Simulation summary

At the r²SCAN level, an O atom (bonded to 4 In; to 3 In without the defect; 3.48 Å from the defect) at an O vacancy (charge 0; the missing O was bonded to 2 In and 1 Ga; nearest metals In at 1.7 Å, In at 1.8 Å, Ga at 2.2 Å, Ga at 2.9 Å and In at 3.4 Å) in low-density amorphous InGaZnO<sub>4</sub> (5.24 g/cm³) (remark: such values missed their lab check; a learned potential made the glass) shows a ¹⁷O NMR quadrupolar coupling parameter C_Q of 2.32 MHz and an asymmetry parameter of the nuclear quadrupole interaction of 0.65.